Simulation summary

* wurtzite AlN, substitutional Li on the Al site, charge -1, spin 1/2, about C3v symmetry, nucleus: N with 3 Al at 1.89 Å and 1 Li at 2.37 Å, with the most spin: r2SCAN on HSE06 geometries (remark: in a test radical the isotropic part was over 25% off the all-electron value) isotropic ¹⁴N hyperfine coupling a 41.3 MHz, axial ¹⁴N hyperfine coupling b (A∥ = a + 2b) 32.3 MHz